## a-InGaZnO (In:Ga:Zn = 4:2:3), O atom (bonded to 2 In and 2 Ga; to 1 In and 2 Ga without the defect; 3.38 Å from the defect) at an O vacancy (charge 0; the missing O was bonded to 2 In and 1 Zn; nearest metals In at 1.8 Å, Zn at 2.0 Å, In at 2.1 Å, In at 3.5 Å and Ga at 3.5 Å)
LAK on r2SCAN geometries results
remark: such values missed their lab check; a learned potential made the glass
oxygen-17 quadrupolar coupling C_Q: 2.91 MHz

## otherwise H-covered Si(110), band of the Si-H stretch of SiH bonded to Ge and two Si (one mode per cell) at the reacting site after the step BH3(g) → BH2* + H* (at two bonded surface atoms (bare Ge and bare Ge)), 1.3 nm² cell
r2SCAN+rVV10 results
remark: the product may have lower forms
average interatomic distance in the bonds that stretch: 1.493 Å
Cartesian spring constant between the bonded atoms along the internuclear axis: 16.0 eV/Å²

## HfO2 (Pca21), W on Hf's site, charge -2, spin 1, about C1 symmetry, nucleus: W with 6 O at 2.09 to 2.32 Å and 1 Hf at 2.88 Å, part of the defect and with the most spin
HSE06 results
remark: this charge is never the stable one; the electron may be partly the host's own
net spin within the atom's Voronoi cell: 1.566 electrons
atomic s spin population ρ_s (PAW sphere): 0.086 electrons
site-projected net spin of p character (PAW sphere): 0.003 electrons
integrated d spin density inside the atomic PAW sphere: 1.429 electrons

## bcc W Σ3 (112)[1-10] coherent twin boundary with Mg at the boundary, substituting for W, 8.13 solute atoms per nm²
PBEsol + Landauer transport results
remark: the same calculation in r2SCAN missed its lab check on pure metals' clean boundaries; the functionals differ widely on the added resistance; may not be converged
solute contribution to the specific grain boundary resistance: 0.533 fΩ m²
RA product: 1.50 fΩ m²
mean electron reflection probability: 58.0 %
G/A (Landauer): 0.3872 ×10¹⁵ S/m²

## α-cristobalite SiO2(101) with 4.9 single silanols per nm², surface O atom (bonded to Si, and to Si of the adsorbate; 0.1 Å above the adsorbate-free surface's top heavy atom) beside the adsorbed product of the step O-SiMe2(NMe2)* + O3 → O-SiMe(NMe2)(OOOMe)* (earlier: SiMe2(NMe2)2 binds at O-H and loses NMe2 as HNMe2), coverage 0.61 per nm²
r2SCAN+rVV10 results
remark: the product may have lower forms
oxygen–silicon bond length: 1.61 Å
surface–adsorbate O–Si bond length: 1.63 Å

## the gas-phase abstraction Ir(acac)(cod) + CH3 → Ir(CH3C(O)CHC(CH2)O)(cod) + CH4, acac: acetylacetonate, cod: 1,5-cyclooctadiene
ωB97X-D3(BJ) results
298 K reaction entropy at 1 bar: -7.0 J/(mol K)
zero-point energy difference (products minus reactants): 4.9 kJ/mol

## F-43m CdTe host with phosphorus incorporated at 6.25% of the tellurium lattice positions (9.0×10²⁰ cm⁻³), periodic array of neutral dopants, at the undoped r2SCAN+rVV10 lattice, no spin-orbit coupling
HSE06 on r2SCAN geometries results
remark: not checked against measurements
rigid-band E_V − E_F of the undoped host at the same hole density: 0.206 eV
Fermi-level DOS of the undoped crystal in the rigid-band approximation (RBA) at the same hole density p: 6.9e+21 per eV per cm³

## InP (F-43m), In vacancy at the P core of the perfect 60° dislocation, Burgers vector 1/2⟨110⟩, line along ⟨110⟩, glide plane (111), core structure: glide set, with a 5/7 ring and a single period, one defect per 16.7 Å of line
HSE06 on r2SCAN geometries results
remark: the same calculation in r2SCAN missed its lab check in Si; the core shifts or is rebuilt, so it depends on the defects' spacing; includes the potential of a charged line, which depends on the cell; a neighbour fills the vacancy at the core or in the bulk
binding energy to the dislocation (positive = attractive) at a Fermi level 0.81 eV above the VBM: 2.01 eV
binding energy to the dislocation (positive = attractive) at a Fermi level 1.2 eV above the VBM: 1.90 eV

## an O vacancy in amorphous In-Ga-Zn oxide (In:Ga:Zn = 2:1:2), mean over sites
HISS results
remark: a learned potential made the glass; not checked against measurements; leaves out sites that trap nothing, so probably too deep for the whole film; some of its traps are shallow in r2SCAN, and may ionise in a larger cell
(+2/0) transition level below the conduction band: -0.08 eV
depth of the ε(+2/0) transition level below the CBM, after any downhill hop at each charge: -0.22 eV

## amorphous In2O3, In atom (bonded to 6 O; 3.62 Å from the defect) at interstitial H (charge -1; as a hydroxyl; nearest metals In at 2.6 Å, In at 2.7 Å, In at 2.7 Å, In at 2.7 Å and In at 2.9 Å)
r2SCAN results
remark: such values missed their lab check, which had only other elements; a learned potential made the glass; it may ionize in a larger cell; metals trap two of the electrons, and in HSE06 such forms are almost never as stable as charge +1
¹¹⁵In quadrupolar coupling constant C_Q: -318 MHz
asymmetry η_Q of the quadrupole coupling tensor: 0.74

## alpha-aluminum(III) oxide, Ir in an interstitial position (Ir(i)), charge +3, atom: Al with 6 O at 1.85 to 1.94 Å, 1 Ir at 2.26 Å and 1 Al at 2.29 Å, part of the defect
HSE06 ΔSCF on r2SCAN geometries results
remark: such values missed their lab check, which had only other elements; metastable, as the same atoms form a lower defect
Al 2p core-level shift relative to the perfect crystal: 1.59 eV

## N2H4* + F* → NH2NH* + HF* on Rh(111) (9.9 F/nm² precoverage), 1.01 nm² cell
RPBE//rev-vdW-DF2 results
remark: an adsorbed state may be short-lived
activation energy of the reverse reaction from the separately adsorbed products: 0.66 eV

## intermetallic IrAl (Pm-3m, #221), vacancy-assisted Ag migration, on Ir's site, paired with a vacancy of Ir
RPBE on r2SCAN geometries results
remark: the same calculation in r2SCAN missed its lab check; an upper bound
extrinsic diffusion activation energy (fixed vacancy concentration): 4.23 eV

## 4H-carborundum (P63mc, #186), N incorporated on the C sublattice complexed with a Si-on-C antisite defect (N(C)–Si(C)), 4H polytype, charge 0, spin 1/2, on the hexagonal site of C and the quasi-cubic site of C, about Cs symmetry, nucleus: Si with 4 C at 1.88 Å, 4.92 Å from the atom with the most spin
PBEsol on HSE06 geometries results
remark: this charge is never the stable one
net spin within the atom's Voronoi cell: 0.006 electrons

## an O vacancy with added H near the interface of monoclinic HfO2(001) on amorphous SiO2, 5.9 Å into the monoclinic HfO2 from interface 1
r2SCAN results
remark: one site in one model; includes a wider rearrangement of the stack; its depth differs with its charge; not checked against measurements
binding energy (positive if bound) relative to interstitial H 4.7 Å into the monoclinic HfO2 (Fermi level at the CBM of monoclinic HfO2): 0.67 eV

## reaction H2* + Cl* → HCl* + H* on Al-terminated Al3Ta(110) precovered with 8.6 Cl per nm², 1.4 nm² cell
optB88-vdW//rev-vdW-DF2 results
remark: the same calculation in rev-vdW-DF2 missed its lab check on clean surfaces' barriers; the surface itself rearranges; the layer rearranges into a lower form than its reference; the layer has a lower arrangement that the search missed; may include a further rebuilding of the surface
activation energy of the reverse reaction from the separately adsorbed products: 1.62 eV

## MgZnO2 (Pmc21) with W on 6.25% of the Mg sites (1.3×10²¹ cm⁻³), ordered alloy, periodic array of neutral dopants, at the undoped r2SCAN lattice, site symmetry m, no spin-orbit coupling
TASK on r2SCAN geometries results
remark: not checked against measurements; another form is close in energy, and other methods may prefer it
computed average minority-spin in-gap impurity band energy relative to the VBM: 3.16 eV
computed E_bottom(in-gap impurity band, minority spin) − E_VBM: 2.92 eV
computed top of the minority-spin in-gap impurity band relative to the VBM: 3.23 eV
degree of filling of the minority-spin dopant band in the forbidden gap: 100 %
W site-projected character of the minority-spin impurity band (IB) within the bandgap: 27 %
weight on the first coordination shell of W of the minority-spin impurity band (IB) within the bandgap: 15 %

## Si(SiH3)3-H + HF (Si-H cleavage in water, Si cluster model), 4 further explicit waters, etchant at 1 mol/L, associative path
ωB97M-V/C-PCM//B3LYP-D4 results
remark: this method missed its lab check
Δ‡G at 25 °C (greatest increase from the reactants or any preceding local minimum): 103.3 kJ/mol
log10 of the per-bond transition state theory rate in s⁻¹ at 25 °C in 1 M etchant: -5.3

## Al7BN8 (Cm, #8), Ni incorporated on the Al sublattice (Ni(Al)), an ordered alloy, on the 4b site with 4 N neighbours at a mean 1.90 Å
r2SCAN with HSE06 band edges results
remark: the carriers may be the host's own; a charge may not be stable; a further charge may be stable; this method missed its lab check
lowest charge state that is stable: -3 e

## zincblende gallium monoarsenide, W in an interstitial position (W(i)), charge +3, spin 3/2, about Td symmetry
r2SCAN on HSE06 geometries results
total arsenic spin population: 0.74 electrons
total gallium spin population: 0.24 electrons
total tungsten spin population: 2.02 electrons

## zinc-blende SiGe (F-43m), interstitial F next to interstitial O, an ordered alloy, charge 0, spin 1/2, about Cs symmetry, nucleus: F with 1 Si at 1.69 Å, part of the defect, 4.48 Å from the atom with the most spin
PBEsol on HSE06 geometries results
remark: this charge is never the stable one; sensitive to the k-mesh
net spin within the atom's Voronoi cell: 0.008 electrons

## calcium difluoride (Fm-3m, #225), P incorporated on the F sublattice (P(F))
HSE06 results
off-center displacement of P (charge state +1): 2.47 Å

## a-InGaZnO (In:Ga:Zn = 3:2:1), Ga atom (bonded to 5 O; 3.08 Å from the defect) at interstitial H (charge +1; as a hydroxyl; nearest metals Ga at 2.4 Å, Zn at 2.5 Å, Ga at 2.8 Å, Zn at 2.9 Å and Ga at 3.1 Å)
r2SCAN results
remark: such values missed their lab check; a learned potential made the glass
NQCC C_Q for Ga-71: 5.6 MHz
asymmetry η_Q of the quadrupole coupling tensor: 0.71

## intermetallic Ni2Al3 (P-3m1, #164), vacancy-assisted Ta migration, on Ni's site, paired with a vacancy of Ni, rich limits set by the pure elements or spontaneous vacancies, ignoring other compounds
r2SCAN results
remark: this method missed its lab check; may not be converged with the cell's size; an upper bound; diffusion in real samples may be far faster
activation energy for diffusion including vacancy formation in the nickel-rich limit: 3.04 eV
activation energy for diffusion including vacancy formation in the aluminum-rich limit: 1.44 eV